Simulation summary

| formula | space group | functional | ε∞ (r2SCAN) |
|---|---|---|---|
| Cs2BiNb5O15 | P4bm | r²SCAN, on the structure from HSE06 | 4.88 |